PBEsol gives Zn2HgSeTe2 (space group P3m1) a unit-cell parameter a of 4.294 Å, a lattice parameter c of 10.61 Å, a mass density of 6.521 g/cm^3 and an average nearest-neighbour interatomic distance of 2.602 Å.
PBE predicts that Sr2Mn3In4Pb (space group P-4m2) has a unit-cell parameter a of 4.608 Å and a lattice parameter c of 12.60 Å.
LAK predicts that Pd5BiSn (space group R3m) has an average DOS within approximately ±0.2 eV of the Fermi level of 0.467 states/eV per atom.
PBE predicts that BaYAs (space group I4/mmm) has a formation energy per atom of -0.7 eV per atom.
revPBE predicts that YMg2 (space group P63/mmc) has an average DOS within approximately ±0.4 eV of the Fermi level of 1.060 states/eV per atom.
PET-OMAD-S (machine-learned potential) predicts that a sheet of WPCl (+1% biaxial strain in its plane) has a lowest zone-center optical phonon frequency (negative if imaginary) of 200.3 cm^-1.
PBE predicts that LiAgBrI (space group R3m) has an atomic volume of 26 Å3/atom.
PET-OMat-S (machine-learned potential) predicts that FeNi3B4 (space group Pm) has a G_VRH of 121.1 GPa and a Hill Young's modulus EH of 315.0 GPa.
PBEsol gives a nanosheet of GaSe an IP of 5.9 eV.
LDA predicts that CdGa2SnO6 (space group P-6m2) has an average DOS within approximately ±0.2 eV of the Fermi level of 0.102 states/eV per atom.
SevenNet-l3i5 (machine-learned potential) predicts that LaBiSc2O6 (space group I-42m) (remark: without LO-TO splitting) has a highest-frequency Γ mode without LO–TO splitting of 696 cm^-1.
PBE0@PBE predicts that ordered YIn0.5Ga0.5O3 (space group R3) (at p = 4 GPa) has a calculated electronic band gap of 5.3 eV.
PBEsol predicts that ordered Ga0.5Al0.5P (space group R3m) has an atomic volume of 21 Å3/atom.
r2SCAN gives ZnVFeO4 (space group Cmcm) a highest spin magnetic moment among all atomic sites of 3.650 μ_B.
PBEsol gives Pb3S2Se (space group P-3m1) (biaxially strained by -1% in the (0001) plane) an elastic strain energy of 1.391 meV atom⁻¹ and a mean in-plane stress σ∥ (positive = tensile) of -0.811 GPa.
r2SCAN gives Si7C (space group P-43m) (biaxially strained by -1.5% in the (001) plane) an average DOS within approximately ±0.2 eV of the Fermi level of 0.035 states/eV per atom, an elastic strain energy of 5.099 meV atom⁻¹ and a mean in-plane stress σ∥ (positive = tensile) of -3.322 GPa.
optB88-vdW predicts that AuGaSTe (space group Fmmm) (at the lattice parameters of InGaSTe) has a calculated electronic band gap of 0.0 eV.
SevenNet-0 (machine-learned potential) gives ordered Mg2Ge0.5Si0.5O4 (space group I-4) (remark: without LO-TO splitting) a highest-frequency Γ mode without LO–TO splitting of 875 cm^-1.
r2SCAN+SOC predicts that a sheet of Ta4TiS10 has a calculated electronic band gap of 0.0 eV.
PBEsol gives Mn2Co3Au3 (space group P-4m2) a unit-cell parameter a of 3.801 Å, a lattice parameter c of 7.491 Å, a mass density of 13.46 g/cm^3 and an average nearest-neighbour interatomic distance of 2.597 Å.
PBE predicts that PdPtGeSi (space group Pm) (-2.4% axial strain in the [001] direction) has an average DOS within approximately ±0.4 eV of the Fermi level of 0.278 states/eV per atom, an elastic strain energy of 4.563 meV atom⁻¹ and a stress along the uniaxial loading direction (positive for tension) of -3.832 GPa.
PBE gives Sr2GaMnO5F (space group Pmmm) (under +3% shear between [100] and [001]) (remark: not the ground state; doubtful) an average DOS within approximately ±0.2 eV of the Fermi level of 0.097 states/eV per atom and a spin polarization P close to the Fermi level of 70.24 %.
HSEsol gives ordered Ge0.5Sn0.5O (space group P4mm) a calculated minimum direct band gap of 2.439 eV.
PET-OMAD-S (machine-learned potential) predicts that Ti4CN3 (space group R-3m) (biaxially strained by -4.5% in the (0001) plane) has an elastic strain energy of 63.67 meV atom⁻¹ and a mean in-plane stress σ∥ (positive = tensile) of -25.53 GPa.
LDA gives Mo4GaSe8 (space group F-43m) (biaxially strained by +1.6% in the (001) plane) (remark: doubtful) an average DOS within approximately ±0.4 eV of the Fermi level of 0.387 states/eV per atom.
MACE-MPA-0 (machine-learned potential) predicts that Ge2Si (space group Pmn21) (-3% axial strain in the [001] direction) has an atomic volume of 22 Å3/atom.
GFN1-xTB (tight binding) gives ordered Hf0.25Ti0.75O2 (space group C2/m) (biaxially strained by +1% in the (100) plane) a calculated minimum direct band gap of 1.381 eV.
PBEsol gives LiPF6 (space group R-3) an average electron effective mass of 0.82 m_e.
PBEsol gives WNbCN (space group I-4m2) (at the lattice parameters of WCrCN) an average DOS within approximately ±0.2 eV of the Fermi level of 0.430 states/eV per atom.
PBE gives LaCuOS (space group P4/nmm) (biaxially strained by +1.5% in the (110) plane) a lowest zone-center optical phonon frequency (negative if imaginary) of 52.40 cm^-1, a mean high-frequency relative permittivity of 7.338 and a direction-averaged n(0) of 2.709.
LDA gives W2SSe3 (space group Pmn21) (-0.75% biaxial strain in the (001) plane) a harmonic average of the effective mass of holes over crystal directions of 0.825 m_e.
LDA predicts that MgAgAs-type ErNiSb (biaxially strained by -0.75% in the (001) plane) (remark: doubtful) has an average DOS within approximately ±0.2 eV of the Fermi level of 3.960 states/eV per atom.